Calculated properties

K₂RuF₆ in P3̄m1, no. 164, neutral Vac_F, simulation box of 27 atoms by LDA -> density of states N(E) averaged over approximately EF ± 0.4 eV 0.479 states/eV per atom, near-EF spin polarization -92.94 %, total magnetization of the cell 6.995 Bohr magnetons, largest on-site spin moment 2.393 Bohr magnetons
Sr₂Pd₃AsP₂ in Immm, no. 71, neutral Sr_Pd (site 1 of 4), simulation box of 32 atoms by BEEF-vdW -> density of states N(E) averaged over approximately EF ± 0.4 eV 0.339 states/eV per atom
SrCu₃O₄ in Cmmm, no. 65 by r2SCAN -> density of states N(E) averaged over approximately EF ± 0.4 eV 0.043 states/eV per atom, near-EF spin polarization 44.76 %, largest on-site spin moment 0.573 Bohr magnetons
WMoRu₅Co in Amm2, no. 38, neutral Vac_Ru (site 1 of 3), simulation box of 32 atoms by BEEF-vdW -> density of states N(E) averaged over approximately EF ± 0.4 eV 0.991 states/eV per atom